DFT results

PBEsol gives Sb on the Si site at the (103)[010] symmetric tilt grain boundary in C11b WSi2 (A = 1.00 nm² per solute) (remark: not checked against measurements) an E_seg at the most stable segregation site, relative to a substitutional site in bulk WSi2 (negative if bound) of -0.48 eV.